Computed values

* methyl-functionalized amorphous SiO2 (model of SiOCH) with 2.8 Si-CH3/nm² and 1.4 OH/nm², reaction O-H* + Ru(EtCp)(dmpd) → O-Ru(EtCp)* + Hdmpd (Ru(EtCp)(dmpd) = (2,4-dimethylpentadienyl)(ethylcyclopentadienyl)ruthenium) at a full inhibitor layer of butylphosphonic acid (bound by BuPO3H2 + OH* → PC4H10O3* + H2O; 0.7 per nm²), A = 1.45 nm², P = 10 Pa: transition-state theory on optB88-vdW//r²SCAN+rVV10 (remark: not checked against measurements; from a constrained structure, not a true saddle; one patch of a glass that a learned potential made; the slab may have a lower form; the top may be a constrained point on the way into the layer; with estimated vibrations) log10(k/s⁻¹) from the adsorbed state at 250 °C -6.6